Simulation summary

Compound & Symmetry & System & Method & Remark & Result \\
\hline
Cu2Pd4AuSn & Amm2 & - & LDA & doubtful: it includes the strain energy of another functional's geometry & energy of mixing from Cu6AuSn and Pd6AuSn in the P-6m2 structure -78.88 meV/atom \\
Cs$_{2}$MgBr$_{4}$ (1 0 0) surface & I4/mmm & 13.4 Å film & HSE06 & - & ionization energy 6.17 eV \\
HgCdSTe & R3m & - & r2SCAN & - & lattice constant a 4.422 Å; lattice constant c 21.65 Å \\
TaW$_{4}$Mo (0 1 0) surface & P2$_{1}$/m & 8.9 Å film & LDA & - & density of states within about 0.2 eV of the Fermi level 0.721 states/eV per atom \\